Ni4Au (R-3m), at 2 GPa by CHGNet 0.3.0 (machine-learned potential) (remark: without LO-TO splitting) => highest Γ-point phonon frequency 281 cm^-1